HSE06 predicts that the Cᵢ-Al_Si complex in silicon (net spin 1 μB at charge 0 and 0 μB at charge -1, in a metastable form at charge -1) (remark: such values missed their lab check) has a relaxation energy (charge 0, from the geometry of charge -1) of 0.10 eV, a Huang Rhys factor (charge 0, from the geometry of charge -1) of 3.0, an effective phonon energy (charge 0, along the 0/-1 configuration coordinate) of 31 meV, a relaxation energy (charge -1, from the geometry of charge 0) of 0.10 eV, a Huang Rhys factor (charge -1, from the geometry of charge 0) of 2.9 and an effective phonon energy (charge -1, along the 0/-1 configuration coordinate) of 33 meV.

r2SCAN+rVV10 gives the etch step (*C)3Si(OH) + H2O(g) → (*C)2Si(OH)2 + *CH (H2O breaking the Si-C back bond) on (0001) face of 4H-SiC with one hydrogen atom bonded to every surface silicon atom (0.98 nm² cell) (remark: on the hexagonally stacked one of this polytype's two terraces) a Si-O distance at the transition state (a bond that the reaction forms) of 1.79 Å, a C-H distance at the transition state (a bond that the reaction forms) of 1.36 Å, a O-H distance at the transition state (a bond that the reaction breaks) of 1.18 Å, a Si-C distance at the transition state (a bond that the reaction breaks) of 2.38 Å and a lower bound on the transition state's imaginary frequency of 1030 cm-1.

CCSD(T)//ωB97X-D3(BJ) gives the gas-phase dissociation CuCp(NH3) → Cu(NH3) + Cp (remark: not checked against measurements) a bond dissociation energy at 0 K of 3.65 eV.

LAK on r2SCAN geometries gives an In atom (bonded to 6 O; 2.91 Å from the defect) at an O vacancy with one H 2.4 Å away (charge -1; as H on metal; the missing O was bonded to 1 Ga and 2 Zn; the metals nearest to the vacant site are Zn at 1.5 Å, Ga at 1.6 Å, Zn at 1.6 Å, Zn at 3.5 Å and Ga at 3.6 Å) in low-density a-InGaZnO₄ model with ρ = 5.24 g·cm⁻³ (remark: such values missed their lab check, which had only other elements; a learned potential made the glass; metals trap two of the electrons, and in HSE06 such forms are almost never as stable as charge +1) a quadrupole coupling C_Q of ¹¹⁵In of 201 MHz.

r2SCAN ΔSCF on HSE06 geometries predicts that an O atom (bonded to 3 Al at 1.79 to 1.94 Å; 6.4 Å from the defect's centre; 2.8 Å into the amorphous Al2O3 from the interface) at an O vacancy with added 2 H (charge 0; 0.2 Å into the Si from the interface) in a stack of Si(001) with an overlayer of Al₂O₃ (remark: atoms' shifts narrowly missed their lab check; one small model of the interface; includes a wider rearrangement of the stack) has a core-level O 1s binding-energy shift (relative to the mean line inside the amorphous Al2O3 without the defect) of -0.42 eV.

HSE06 ΔSCF on r2SCAN+rVV10 geometries gives a Mg atom (bonded to 6 C, and to 2 O of the surface) of intact adsorbed MgCp2 on amorphous SiO₂ surface at a coverage of 4.1 OH per nm² (coverage 0.69 per nm²) (remark: not checked against measurements; one small patch, and a learned potential made the glass; the surface is metastable, as it has a lower form; partly dissociated, with a bond stretched by over 18%) a core-level Mg 2p3/2 binding-energy shift (relative to Mg bonded to 10 C in gaseous MgCp2) of -0.35 eV.

r2SCAN predicts that a Zn atom (bonded to 4 O; 2.57 Å from the defect) at interstitial H (charge +1; as a hydroxyl; nearest metals Ga at 2.4 Å, Zn at 2.4 Å, Zn at 2.6 Å, In at 2.6 Å and In at 2.7 Å) in amorphous In-Ga-Zn oxide (In:Ga:Zn = 3:2:1) (remark: such values missed their lab check; a learned potential made the glass) has a quadrupole coupling C_Q of ⁶⁷Zn of 32.3 MHz and a field-gradient asymmetry η of 0.70.

r2SCAN+rVV10 predicts that a free-standing HfO₂ slab (parent phase: non-polar orthorhombic Pbcn, orientation: (010), cation layers: 6) (indexed on a 4.9 × 5.7 × 5.2 Å cell, with 2 H2O taken up on each face per 25 Å² cell) (remark: not checked against measurements) has an energy of the crystal that it was cut from relative to the bulk monoclinic (P21/c) phase of 120.4 meV per cation.

HSE06 gives S_O in HZO (Pc) (on the O site with 2 Hf + 1 Zr neighbours at a mean 2.11 Å, net spin 1 μB at charge +3 and 0 μB at charge +2, in a metastable form at charge +2) (remark: one charge is never the lowest (negative U); the carrier changes its orbital on the way; the host also self-traps holes; from an extrapolated curve; such barriers missed their lab check, and real ones can be far lower) a classical capture barrier from the configuration-coordinate curves (hole capture at charge +2) of 0.04 eV.

optB88-vdW//rev-vdW-DF2 predicts that adsorbed CH₂ on the ruthenium (0001) surface already bearing 1.9 methylcyclopentadienyl groups per square nanometer (1.59 nm² cell) (remark: the same calculation in rev-vdW-DF2 missed its lab check on clean surfaces; the clean surface's cell may differ in width) has a change in adsorption energy from the clean surface (positive if weaker) of 0.09 eV.

transition-state theory with Eckart tunneling on r2SCAN-D4//ωB97X-D3(BJ) gives the gas-phase proton-transfer reaction WF₆ + CH₃CH₂OH → W(CH₃CH₂O)F₅ + HF (remark: the same calculation in ωB97M-V missed its lab check on rates) a log10 of the rate constant in cm³ molecule⁻¹ s⁻¹ (100 °C, high-pressure limit) of -20.4, a log10 of the rate constant in cm³ molecule⁻¹ s⁻¹ (200 °C, high-pressure limit) of -19.2, a log10 of the rate constant in cm³ molecule⁻¹ s⁻¹ (300 °C, high-pressure limit) of -18.4 and a log10 of the rate constant in cm³ molecule⁻¹ s⁻¹ (400 °C, high-pressure limit) of -17.8.

r2SCAN+rVV10 predicts that a free-standing (001) slab of monoclinic (P21/c) HfO₂ with 6 cation layers (2×1 cell, bare, doped with 2 Lu for Hf and 1 O vacancy per 53 Å² cell, dopants in the second cation layer) (remark: not checked against measurements; includes a move of the O vacancy to the surface) has a mean change on doping in the bond vectors of cation layer 1 (counted from the face near the dopants) of 0.67 Å, a mean change on doping in the bond vectors of cation layer 2 (counted from the face near the dopants) of 0.21 Å, a mean change on doping in the bond vectors of cation layer 3 (counted from the face near the dopants) of 0.09 Å, a mean change on doping in the bond vectors of cation layer 4 (counted from the face near the dopants) of 0.03 Å, a mean change on doping in the bond vectors of cation layer 5 (counted from the face near the dopants) of 0.02 Å and a mean change on doping in the bond vectors of cation layer 6 (counted from the face near the dopants) of 0.01 Å.

HSE06 on r2SCAN geometries predicts that an O atom (bonded to 2 In and 1 Ga; 2.62 Å from the defect) at an O vacancy with one H 2.3 Å away (charge -1; as H on metal; the missing O was bonded to 1 In and 2 Ga; the metals nearest to the vacant site are Ga at 1.7 Å, In at 1.7 Å, Ga at 2.2 Å, Zn at 3.2 Å and In at 3.2 Å) in amorphous In-Ga-Zn oxide (In:Ga:Zn = 2:1:1) (remark: such values missed their lab check; a learned potential made the glass; it may ionize in a larger cell; metals trap two of the electrons, and in HSE06 such forms are almost never as stable as charge +1) has a quadrupole coupling C_Q of ¹⁷O of 5.59 MHz.

LC-ωPBE-D3(BJ)/SMD//B3LYP-D4 gives Ge–O bond cleavage in GeH₃-OH by F⁻ in aqueous solution (3 further explicit waters, etchant at 1 mol/L, associative path) (remark: this method missed its lab check; no saddle was found, so a constrained structure stands in for it; in ωB97M-V/SMD it lies below a neighboring minimum, so is no barrier from that side; a structure keeps a stray imaginary mode) a Gibbs energy of the second transition state relative to the separated reactants (Ge-O breaks and H transfer, 25 °C) of 85.1 kJ/mol.

harmonic transition-state theory on RPBE//rev-vdW-DF2 gives the surface step H₂* + Br* → HBr* + H* on an Mo(321) slab carrying 7.2 preadsorbed Br atoms per nm² (1.11 nm² cell) (remark: the barrier may be too high, as the path starts above the reactants' lowest state; the layer rearranges into a higher form than its reference, and a lower one may exist; only an estimate, as no saddle converged) a log10 of the forward rate constant in s⁻¹ (200 °C, per site at unit coverages) of -14.1, a log10 of the forward rate constant in s⁻¹ (300 °C, per site at unit coverages) of -9.4, a log10 of the forward rate constant in s⁻¹ (400 °C, per site at unit coverages) of -6.0 and a log10 of the backward rate constant in s⁻¹ (300 °C, per site at unit coverages) of -3.4.

rev-vdW-DF2 predicts that the band of the wag of NH2 bonded to Si (mixed with the motion of the slab's own bonds; 6 modes per cell) on β-phase Si₃N₄ (101̄0) surface with areal densities of 4.5 NH₂/nm² and 4.5 NH/nm² (1.3 nm² cell) (remark: not checked against measurements; less sure, as it couples to atoms that were held) has an infrared intensity (per cell, field normal to the surface) of 180 km/mol.

PBEsol on rescaled r2SCAN geometries predicts that an unsupported nanowire of diameter 1.08 nm with its axis along [21̄1̄0], made of ditantalum nitride (P3̄m1) (21 atoms per repeat, as Ta14N7, 300 K, current along the wire) (remark: not checked against measurements) has a ballistic conductance (Fermi level shifted by -0.2 eV) of 5.98 G₀, a ballistic conductance (Fermi level shifted by -0.1 eV) of 5.14 G₀, a ballistic conductance (Fermi level shifted by +0.1 eV) of 5.39 G₀ and a ballistic conductance (Fermi level shifted by +0.2 eV) of 5.01 G₀.

HSE06 on r2SCAN geometries predicts that an H atom (neighbours Ga at 1.56 Å (which has 3 O); nearest O at 2.25 and 2.35 Å) at interstitial H (charge -1; as H on metal; nearest metals Ga at 1.6 Å, Ga at 2.3 Å, Ga at 2.5 Å, Ga at 2.7 Å and Ga at 3.0 Å) in a-InGaZnO (In:Ga:Zn = 2:3:1) (remark: such values missed their lab check, which had only other elements; a learned potential made the glass; usually not the lowest form at this charge) has a quadrupole coupling C_Q of ²H of 0.077 MHz and a field-gradient asymmetry η of 0.17.

optB88-vdW//rev-vdW-DF2 predicts that CH3C(CH2)CH3 adsorbed on Al-terminated θ-CuAl2(001) precovered with 2.7 (Cp) per nm² (1.83 nm² cell) (remark: the same calculation in rev-vdW-DF2 missed its lab check on clean surfaces) has an adsorption energy (negative if bound) of -0.66 eV.

r2SCAN predicts that beryllia (P6₃mc) (wurtzite structure, in shear on (0001) along [1-100], other stresses relaxed) has a true shear stress (at 21% shear strain) of 24.3 GPa, a true shear stress (at 24.5% shear strain) of 26.3 GPa, a true shear stress (at 28% shear strain) of 27.5 GPa and a true shear stress (at 31.5% shear strain) of 26.9 GPa.

HSE06-D3(BJ)//r2SCAN+rVV10 predicts that the reaction O-H* + AlMe2(OiPr) → O-AlMe(OiPr)* + CH4 (first ligand exchange) on α-Al₂O₃(0001) after chlorination, bearing 5.1 terminal Cl and 5.1 bridging OH per nm² (1.37 nm² cell) (remark: not checked against measurements) has an adsorption energy before reaction (negative if bound) of -1.43 eV, a reaction energy (from the separated reactants to the separated products) of -2.40 eV, a reaction energy (from the separated reactants to the separated products, at the best site found) of -2.87 eV, a reaction energy (from the separated reactants to the adsorbed products, before desorption) of -2.51 eV and a desorption energy of the gaseous product of 0.11 eV.

HSE06 on r2SCAN geometries gives an O atom (bonded to 3 In and 1 Zn; to 3 In without the defect; 3.05 Å from the defect) at an O vacancy (charge 0; the missing O was bonded to 4 In; nearest metals In at 1.9 Å, In at 2.3 Å, In at 2.5 Å, In at 2.7 Å and Zn at 3.1 Å) in amorphous In-Zn oxide (In:Zn = 5:1) (remark: such values missed their lab check; a learned potential made the glass; it may ionize in a larger cell) a quadrupole coupling C_Q of ¹⁷O of -3.08 MHz.

PBEsol gives Ba-substituted polar orthorhombic HfO₂ with Ba on 6.25% of cation sites and 3.12% of the O sites vacant to compensate it ((001) film at -2% biaxial strain, one quasi-random Hf30Ba2O62 cell, uniform polarization reversal with oxygen crossing the cation planes, through Pbcm) (remark: the same calculation in r2SCAN+rVV10 missed its lab check; real films switch at far lower fields) an intrinsic coercive field from the path's steepest slope (forward) of 20.4 MV/cm and an intrinsic coercive field from the path's steepest slope (backward) of 17.1 MV/cm.

LAK on r2SCAN geometries gives a hydroxyl's H at interstitial H (charge -1; with two electrons trapped on metals) in non-crystalline Ga-Zn oxide of metal composition Ga:Zn = 2:1 (remark: such values missed their lab check, which had only other elements; a learned potential made the glass; some sites may ionize in a larger cell; some sites aren't minima in HSE06; most sites include a lasting rearrangement of the glass) a size of the quadrupole coupling C_Q of ²H (mean over 34 sites) of 0.246 MHz, a size of the quadrupole coupling C_Q of ²H (lowest of 34 sites) of 0.164 MHz, a size of the quadrupole coupling C_Q of ²H (highest of 34 sites) of 0.313 MHz, a scatter (1σ) of the size of the quadrupole coupling C_Q of ²H (over 34 sites) of 0.046 MHz, a size of the quadrupole coupling C_Q of ²H (mean over the 9 sites where its O is bonded to 2 Ga) of 0.259 MHz and a size of the quadrupole coupling C_Q of ²H (mean over the 7 sites where its O is bonded to 1 Ga and 1 Zn) of 0.277 MHz.